B2 RuTi (Pm-3m); DFT (PBE); cell parameter a 3.081 Å; calculated density 8.459 g/cm^3; mean nearest-neighbour distance 2.668 Å; minimum interatomic distance 2.668 Å; vs measured: a = 3.067 Å (B2)
SnHfSe₄ (P3̄m1); hybrid DFT (HSE06); computed largest gap near E_F 1.125 eV; computed ε(lowest unoccupied) − ε(highest occupied) 1.125 eV
Cd₃F₂Br₄ (I4/mmm), (100) facet, film thickness 4.1 Å; PBE+D4 (remark: doubtful: it includes the strain energy of another functional's geometry); specific surface energy 0.24 J m⁻²
Zn₃Hg₅CdMg₃S₁₂ (P31m), neutral mercury vacancy (site 2 of 3), 24 atoms per supercell, pure elements as reference; SevenNet-l3i5 (machine-learned potential); formation energy E_f 2.00 eV
B1 AgCl, substitutional cadmium on the silver site, on 1 of 16 sublattice sites; DFT (PBEsol); cell parameter a 5.469 Å; mean dopant-site bond length (CN = 6) 2.697 Å; per-atom volume change ΔV/V_0 1.389 %
WC-type NbN (P-6m2), neutral B interstitial, under -0.8% of biaxial strain in the (0001) plane, 36-atom cell; DFT (r2SCAN) (remark: doubtful); near-Fermi-level density of states (DOS, window half-width ≈ 0.4 eV) 0.194 states/eV per atom
ordered WVS₂.₅Te₁.₅ (Cm); r2SCAN+rVV10 (remark: doubtful: it includes the strain energy of another functional's geometry); E_f -0.69 eV per atom
B1 MnO, (001) facet, film thickness 13.3 Å; DFT (LDA) (remark: not the ground state; doubtful: it includes the strain energy of another functional's geometry); specific surface energy 1.14 J m⁻²